Computed values

interstitial O in amorphous In-Ga-Zn-O with an In:Ga:Zn atomic ratio of 4:1:1, site hosting a peroxide anion at net defect charge 0, cation–O distances 2.04 Å (Zn), 2.20 and 2.46 Å (both In) for one atom, 2.10 and 2.35 Å (both In) for the other by HSE06 (remark: a learned potential made the glass; not checked against measurements, and a related check on crystals missed; the RPA puts such levels lower in energy; one site in one model) -> (0/-2) level's depth below the conduction band minimum 0.75 eV
amorphous HfO2 with 6.7 OH per nm², reaction O-H* + HfCp(NMe2)3 → O-Hf(C5H5)(NMe2)2* + HNMe2 (HfCp(NMe2)3 = (cyclopentadienyl)tris(dimethylamido)hafnium) at a full inhibitor layer of butanoic acid (bound by nPrCOOH + OH* → C4H7O2* + H2O; 5.0 per nm²), less one molecule per cell,, 1.19 nm² cell, gas at 10 Pa by transition-state theory on optB88-vdW//r2SCAN+rVV10 (remark: not checked against measurements; a surface atom is drawn up, over an unknown barrier; an unconfirmed saddle; one patch of a glass that a learned potential made; with estimated vibrations) -> log₁₀ of the net reaction rate per surface site (s⁻¹) at 150 °C, side reactions ignored -12.4, log₁₀ of the net reaction rate per surface site (s⁻¹) at 250 °C, side reactions ignored -10.9, log₁₀ of the net reaction rate per surface site (s⁻¹) at 350 °C, side reactions ignored -9.9
aqueous Ge(GeH₃)(SiH₃)(OH)-SiH₃ + F⁻ reaction (Ge–Si cleavage, SiGe cluster model), direct reaction in 1 M etchant without forming an adduct, 3 extra explicit solvent waters by ωB97M-V/SMD//B3LYP-D4 (remark: this method missed its lab check) -> relative electronic energy of the pre-reactive complex (separated reactants set to zero) -43.8 kJ/mol, electronic energy ΔE of the intermediate (scissile bond broken, incoming group attached to the center) with respect to the free reactants 63.9 kJ/mol, electronic energy of the second transition state (hydrogen transfer) with respect to the isolated reactants 87.5 kJ/mol, E_elec(PC) rel. to isolated reactants -33.9 kJ/mol
amorphous SiO2 with 4.1 OH per nm², reaction O-H* + Hf(OtBu)4 → O-Hf(OtBu)3* + tBuOH (Hf(OtBu)4 = tetrakis(tert-butoxo)hafnium) at a full inhibitor layer of butylphosphonic acid (bound by BuPO3H2 + OH* → PC4H10O3* + H2O; 3.4 per nm²), less one molecule per cell,, 1.45 nm² cell by r2SCAN+rVV10 (remark: not checked against measurements; from a constrained structure, not a true saddle; one patch of a glass that a learned potential made; the slab has a lower form) -> ETS relative to the separated reactants 0.64 eV, ΔE‡ (from the adsorbed state) 1.85 eV
aqueous half-reaction [Co(OH)(H2O)5]²⁺ + H⁺ + e⁻ ⇌ [Co(H2O)6]²⁺ by ωB97M-V/SMD//B3LYP-D4 with no outer waters (remark: this method missed its lab check; the method's mean absolute error on like measurements is 0.49 V) -> standard redox potential (vs. SHE) 2.46 V
cubic Al₃Sc [Pm-3m], freestanding [100]-oriented nanowire, 0.8 nm in diameter,, periodic Al₉Sc₃ cell of 12 atoms, current parallel to the wire, at 300 K by r2SCAN (remark: not checked against measurements; another spin state competes) -> Sharvin conductance 4.22 G₀, Sharvin conductance per unit area 0.653 ×10¹⁵ S/m², specific ballistic conductance (G/A) divided by its bulk value 1.12, conductivity relative to bulk at the same constant relaxation time 0.422
amorphous InGaZnO_x (In/Ga/Zn molar ratio 1/1/4), Zn atom (bonded to 5 O; to 4 O without the defect; 2.57 Å from the defect) at interstitial H (charge +1; as a hydroxyl; nearest metals Zn at 2.3 Å, Zn at 2.4 Å, Zn at 2.5 Å, Zn at 2.6 Å and In at 2.7 Å) by r2SCAN (remark: not checked against measurements; a learned potential made the glass; without the cell's charged background, about 0.2 eV higher per unit of positive charge; with the core hole its sign may differ) -> Zn 1s binding energy shift in the initial-state approximation, relative to the Zn mean in the pristine film -0.20 eV, Zn 1s BE shift (initial state only, same atom, defective minus pristine) 0.02 eV
HBr/β-Si₃N₄(0001) with 6.0 F nm⁻² and 6.0 NH nm⁻², associative (non-dissociative) adsorption at 0.67 nm⁻² by RPBE-D3//r2SCAN+rVV10 (remark: not checked against measurements) -> ΔE_ads (negative means binding) -0.23 eV
diffusion of subsurface O toward the Cu(111) surface, from the preferred subsurface site in the top 2.15 Å to the preferred adsorption site, at 2.0 O atoms per nm² by BEEF-vdW on rescaled rev-vdW-DF2 geometries -> ZPE-uncorrected overall barrier 0.02 eV
the gas-phase ligand exchange Ga(CH3)3 + Si2H6 → GaH(CH3)2 + CH3SiH2SiH3 by ωB97X-D3(BJ) -> entropy change from separated reactants to the transition state on the singlet potential energy surface at 298 K and 1 bar -174.0 J/(mol K), zero-point energy of the singlet transition state relative to the separated reactants 11.2 kJ/mol
the reaction CH3CHC(O)CCHC* → CH2CHC(O)CCHC* + H* on Mo(110) by harmonic transition-state theory on RPBE//rev-vdW-DF2 -> log10 of the forward rate constant in s⁻¹ at 200 °C 9.8, log10 of the forward rate constant in s⁻¹ at 300 °C 10.3, log10 of the forward rate constant in s⁻¹ at 400 °C 10.7, log10 of the backward rate constant in site⁻¹ s⁻¹ at 300 °C and unit coverages 6.8
SiH₂* dissociation to SiH* + H* over Si-terminated TiSi(210) (lattice constants b < c < a) by r2SCAN+rVV10//rev-vdW-DF2 (remark: the same calculation in rev-vdW-DF2 missed its lab check) -> Ea from the adsorbed reactant 0.66 eV
Al/Ni-terminated NiAl(110) with adsorbed Al(C₂H₅)F by rev-vdW-DF2 -> aluminum–fluorine bond length in the adsorbate 1.82 Å
Sr/Hf co-substituted wurtzite AlN with cation-site fractions of 4.17% Sr and 4.17% Hf, cell and ions relaxed to zero stress, single Al₄₄Sr₂Hf₂N₄₈ SQS cell by r2SCAN (remark: not checked against measurements) -> cell length a 3.165 Å, c-axis lattice constant 5.031 Å
amorphous Al₂O₃ bearing 7.2 fluorine atoms per square nanometer, reaction MoF6 → MoF5* + F*, slab cell with a surface area of 1.11 nm² by r2SCAN+rVV10 (remark: one patch of a glass that a learned potential made; the slab has a lower form) -> product-state length of the newly formed Mo–O bond 1.80 Å, product-state length of the newly formed F–Al bond 1.66 Å
B2 AlPd [Pm-3m] by r2SCAN (remark: not checked against measurements) -> area fraction of open FS sheets 88 %, Sh,closed/SFS (area ratio, closed hole pockets to total Fermi surface) 12 %